Simulation summary

According to r2SCAN+rVV10, a free-standing (011) film of 8 cation layers cut from polar orthorhombic (Pca21) Hf0.5Zr0.5O2 (polar axis c, Hf and Zr in alternate planes, with 1 × (O replaced by N on the positive face and O replaced by F on the negative face) per 37 Å² cell) (remark: not checked against measurements) has a mean cation q_Bader (cation layer 7 from the +P face) of 2.69 e and a mean cation q_Bader (cation layer 8 from the +P face) of 2.62 e.